DFT results

| compound | space group | theory | bulk modulus [GPa] |
|---|---|---|---|
| HgCdBeS3 | Cm | PBEsol | 69 |
| WMoBa6O12 | R-3 | PBEsol | 89 |
| Al3Ga2PtSc3 | P-62m | PET-OMat-S (machine-learned potential) | 97 |
| HfZrSbP | R3m | PBEsol | 127 |
| ordered Sc0.5Al0.5N | R3m | PBEsol | 167 |
| Sc6Se3TeO2 | C2/m | SevenNet-l3i5 (machine-learned potential) | 105 |
| Mg3Hg2ZnTe6 | P3m1 | PBEsol | 40 |
| Ni2AlCo3 | P3m1 | PBEsol | 203 |
| Hg7Se5Te2 | R3m | Stillinger-Weber (force field) | 48 |
| Zn3PdRh2 | P4/mmm | HSE06 | 170 |
| ordered W0.5Mo1.5Ta | Cmm2 | SevenNet-l3i5 (machine-learned potential) | 244 |
| PdSi2 | I4/mcm | PBEsol | 152 |
| NaO3 | P21 | MACE-MPA-0 (machine-learned potential) | 16 |
| AlGaPSb | I212121 | MACE-MPA-0 (machine-learned potential) | 66 |
| half-Heusler CdNaAs | - | PBEsol | 45 |
| HfSiGe2O8 | Cmmm | PET-MAD-S 1.6 (machine-learned potential) | 243 |
| Pt2Ti2Ca | I4/mmm | PET-OMat-S (machine-learned potential) | 108 |
| AlGa2BN4 | P-42m | PBEsol | 226 |
| Cu3Ta4 | P6/mmm | PBEsol | 204 |
| strontium orthosilicate | P21/m | rigid-ion Morse (force field) | 49 |
| CoMo2Ti3 | P4/mmm | PBEsol | 185 |
| CsYCdCl6 | P312 | PBE0-1/3 | 14 |
| AlInCuLiS4 | I-4 | PET-OMAD-S+D3(BJ) (machine-learned potential) | 65 |
| Ni2Ir2W3Mo | Fmm2 | MACE-MPA-0 (machine-learned potential) | 305 |
| AlMg3Pd4 | I4/mmm | PET-OMat-S (machine-learned potential) | 105 |
| Ag2ZnLu3Li3 | P-6 | SevenNet-l3i5 (machine-learned potential) | 54 |
| InCoPdSc | F-43m | HSE06 | 112 |
| InHf8 | I4/mmm | MACE-MPA-0 (machine-learned potential) | 113 |
| In4P2AsSb | P-42m | r2SCAN | 58 |
| In2AuPt | P-3m1 | PET-OMat-S (machine-learned potential) | 74 |
| Na2TeI6 | P-31m | rVV10 | 12 |
| AlAg2Ti | Fm-3m | PET-OMAD-S (machine-learned potential) | 118 |